hydroxylated α-cristobalite SiO₂(101) (single silanols, 4.9 OH/nm²), surface O atom (bonded to H and Si, and to La of the adsorbate; 0.1 Å above the adsorbate-free surface's top heavy atom) beside intact adsorbed LaCp3, adsorbed at a surface density of 0.61 × 10¹⁴ per cm² by r2SCAN on r2SCAN+rVV10 geometries → Bader charge on O in the ground state -1.49 e, final-state Bader charge of O, including the core-hole charge -1.05 e